Simulation summary

## monoclinic AsSbSe2Y4 [P2/m], neutral yttrium self-interstitial, 32-atom cell, from the pure elements
DFT-HSE06 results
remark: doubtful: it includes the strain energy of another functional's geometry
formation energy: 4.6 eV

## monoclinic Ga2SSeTe [Cm], (010) face, 7.8 Å film
DFT-HSE06 results
computed electronic band gap: 2.7 eV